Calculated properties

We ran a collision-limit estimate on PBE0-D3(BJ) on the gas-phase reaction ZrCp2Me2 → ZrCpMe2 + Cp (remark: not checked against measurements) and found that its log10 k<sub>∞</sub> (s⁻¹), upper bound, 200 °C is -23.8, its log10 k<sub>∞</sub> (s⁻¹), upper bound, 300 °C is -15.8 and its log10 k<sub>∞</sub> (s⁻¹), upper bound, 400 °C is -10.3.
We ran a collision-limit estimate on PBE0-D3(BJ) on the gas-phase reaction PH2(NMe2) → PH2 + NMe2 (remark: not checked against measurements) and found that its log10 k<sub>∞</sub> (s⁻¹), upper bound, 200 °C is -10.4, its log10 k<sub>∞</sub> (s⁻¹), upper bound, 300 °C is -5.4 and its log10 k<sub>∞</sub> (s⁻¹), upper bound, 400 °C is -1.9.
We ran a collision-limit estimate on PBE0-D3(BJ) on the gas-phase reaction ZrCl4(NMe3) → ZrCl4 + NMe3 (remark: not checked against measurements) and found that its log10 k<sub>∞</sub> (s⁻¹), upper bound, 200 °C is 8.3, its log10 k<sub>∞</sub> (s⁻¹), upper bound, 300 °C is 10.0 and its log10 k<sub>∞</sub> (s⁻¹), upper bound, 400 °C is 11.3.
When the gas-phase reaction TaCl5(SMe2) → TaCl5 + Me2S is calculated with a collision-limit estimate on ωB97M(2)//PBE0-D3(BJ) (remark: not checked against measurements), the log10 k<sub>∞</sub> (s⁻¹), upper bound, 200 °C is 7.8, the log10 k<sub>∞</sub> (s⁻¹), upper bound, 300 °C is 9.6 and the log10 k<sub>∞</sub> (s⁻¹), upper bound, 400 °C is 10.8.
When the gas-phase reaction [BiCl3]2 → 2 BiCl3 is calculated with a collision-limit estimate on r2SCAN-D4//PBE0-D3(BJ) (remark: not checked against measurements), the log10 k<sub>∞</sub> (s⁻¹), upper bound, 200 °C is 12.8.
When the gas-phase reaction [ZnMe(OH)]2 → 2 ZnMe(OH) is calculated with a collision-limit estimate on PBE0-D3(BJ) (remark: not checked against measurements), the log10 k<sub>∞</sub> (s⁻¹), upper bound, 200 °C is 3.3, the log10 k<sub>∞</sub> (s⁻¹), upper bound, 300 °C is 5.8 and the log10 k<sub>∞</sub> (s⁻¹), upper bound, 400 °C is 7.6.
When the gas-phase reaction Ge(OAc)2 → Ge(OAc) + OAc is calculated with a collision-limit estimate on r2SCAN-D4//PBE0-D3(BJ) (remark: not checked against measurements), the log10 k<sub>∞</sub> (s⁻¹), upper bound, 200 °C is -21.5, the log10 k<sub>∞</sub> (s⁻¹), upper bound, 300 °C is -14.3 and the log10 k<sub>∞</sub> (s⁻¹), upper bound, 400 °C is -9.2.
When the gas-phase reaction Si(NMe2)3(NEt2) → Si(NMe2)3 + NEt2 is calculated with a collision-limit estimate on ωB97M(2)//PBE0-D3(BJ) (remark: not checked against measurements), the log10 k<sub>∞</sub> (s⁻¹), upper bound, 200 °C is -24.3, the log10 k<sub>∞</sub> (s⁻¹), upper bound, 300 °C is -16.3 and the log10 k<sub>∞</sub> (s⁻¹), upper bound, 400 °C is -10.8.
We ran a collision-limit estimate on ωB97M-V//PBE0-D3(BJ) on the gas-phase reaction SeMe(hmds) → SeMe + hmds (hmds: bis(trimethylsilyl)amido) (remark: not checked against measurements) and found that its log10 k<sub>∞</sub> (s⁻¹), upper bound, 200 °C is -8.4, its log10 k<sub>∞</sub> (s⁻¹), upper bound, 300 °C is -3.5 and its log10 k<sub>∞</sub> (s⁻¹), upper bound, 400 °C is 0.0.
We ran a collision-limit estimate on ωB97M(2)//PBE0-D3(BJ) on the gas-phase reaction GeMe3F → GeMe3 + F (remark: not checked against measurements) and found that its log10 k<sub>∞</sub> (s⁻¹), upper bound, 200 °C is -44.7, its log10 k<sub>∞</sub> (s⁻¹), upper bound, 300 °C is -33.9 and its log10 k<sub>∞</sub> (s⁻¹), upper bound, 400 °C is -26.3.
When the gas-phase reaction HfF2 → HfF + F is calculated with a collision-limit estimate on ωB97M(2)//PBE0-D3(BJ) (remark: not checked against measurements; spin-orbit coupling is treated only roughly), the log10 k<sub>∞</sub> (s⁻¹), upper bound, 200 °C is -56.3, the log10 k<sub>∞</sub> (s⁻¹), upper bound, 300 °C is -43.7 and the log10 k<sub>∞</sub> (s⁻¹), upper bound, 400 °C is -34.8.
We ran a collision-limit estimate on r2SCAN-D4//PBE0-D3(BJ) on the gas-phase reaction GeH3(NH2) → GeH2(NH2) + H (remark: not checked against measurements) and found that its log10 k<sub>∞</sub> (s⁻¹), upper bound, 200 °C is -19.1, its log10 k<sub>∞</sub> (s⁻¹), upper bound, 300 °C is -12.9 and its log10 k<sub>∞</sub> (s⁻¹), upper bound, 400 °C is -8.5.
We ran a collision-limit estimate on r2SCAN-D4//PBE0-D3(BJ) on the gas-phase reaction PHCl2 → PCl2 + H (remark: not checked against measurements) and found that its log10 k<sub>∞</sub> (s⁻¹), upper bound, 200 °C is -15.2, its log10 k<sub>∞</sub> (s⁻¹), upper bound, 300 °C is -9.7 and its log10 k<sub>∞</sub> (s⁻¹), upper bound, 400 °C is -5.7.
We ran a collision-limit estimate on ωB97M-V//PBE0-D3(BJ) on the gas-phase reaction CuCl2 → CuCl + Cl (remark: not checked against measurements) and found that its log10 k<sub>∞</sub> (s⁻¹), upper bound, 200 °C is -11.0, its log10 k<sub>∞</sub> (s⁻¹), upper bound, 300 °C is -6.3 and its log10 k<sub>∞</sub> (s⁻¹), upper bound, 400 °C is -2.9.
When the gas-phase reaction InF3(PH3) → InF3 + PH3 is calculated with a collision-limit estimate on PBE0-D3(BJ) (remark: not checked against measurements), the log10 k<sub>∞</sub> (s⁻¹), upper bound, 200 °C is 7.3, the log10 k<sub>∞</sub> (s⁻¹), upper bound, 300 °C is 8.9 and the log10 k<sub>∞</sub> (s⁻¹), upper bound, 400 °C is 10.1.
We ran a collision-limit estimate on CCSD(T)//PBE0-D3(BJ) on the gas-phase reaction Ta(NtBu)I3 → Ta(NtBu)I2 + I (remark: not checked against measurements) and found that its log10 k<sub>∞</sub> (s⁻¹), upper bound, 200 °C is -19.1, its log10 k<sub>∞</sub> (s⁻¹), upper bound, 300 °C is -12.6 and its log10 k<sub>∞</sub> (s⁻¹), upper bound, 400 °C is -8.0.